- Na$_{2}$Mg$_{2}$CO in R3m, No. 160: PBEsol theoretical density 2.208 g/cm3, mean nearest-neighbour distance 2.330 Å, lattice constant a 3.804 Å, cell parameter along the c axis 22.07 Å, first-shell ⟨d⟩ at the Na site 2.574 Å
- AgSb3 in Pm-3m: MACE-MPA-0 (machine-learned potential) ΔH$_{f}$ 0.3 eV/atom
- rutile TiO2 in P42/mnm, +1% biaxial strain in the (001) plane: r2SCAN+D3(BJ) total (electronic + ionic) dielectric constant 670; vs expt.: unstrained TiO2 (rutile, P42/mnm): static permittivity 100 (298 K)
- Li$_{4}$TaBiNb$_{2}$O$_{12}$ in R3, No. 146, uniaxial strain ∥ [0001]: +3%: rev-vdW-DF2 effective mass of electrons 2.27 m0
- MnHfO$_{3}$ in R3c, No. 161: SevenNet-l3i5 (machine-learned potential) volume 12 A^3/atom
- CdHg$_{5}$Te$_{6}$ in C2, No. 5, biaxial ε$_{∥}$ = +2%, (001) plane: PBE volume 35 A^3/atom
- Tl$_{2}$ZnHfS$_{4}$ in C2/m, No. 12: PBE ΔH$_{f}$ -0.9 eV/atom
- Ga$_{3}$Al$_{3}$AsP$_{5}$ in P1, No. 1: PBE (remark: doubtful) effective mass of electrons 0.19 m0